DFT results

r²SCAN predicts that Ca4LuO(BO3)3 (Cm) has a maximum polar LO phonon wavenumber of 1370 cm^-1.